DFT results

According to HISS, interstitial H near the interface of amorphous SiO2 on β-Ga2O3(010) (0.6 Å into the amorphous SiO2 from interface 2, bonded to 1 O at charge +1, bonded to 1 Ga at charge -1) (remark: one site in one model; a metastable level in HSE06; the same calculation in HSE06 missed its lab check) has a (0/-1) charge transition level above the VBM of β-Ga$_{2}$O$_{3}$ of 2.18 eV.

According to TASK, an O vacancy with 2 N in place of 2 O beside it near the interface of amorphous Al2O3 on β-Ga2O3(-201) (β-Ga$_{2}$O$_{3}$, d = 1.1 Å from interface 1) (remark: one site in one model; the defect moves or rebonds away from this site; includes a wider rearrangement of the stack; a broken-symmetry spin state; the same calculation in HSE06 missed its lab check) has a (+2/+1) charge transition level above the VBM of β-Ga$_{2}$O$_{3}$ of 1.23 eV.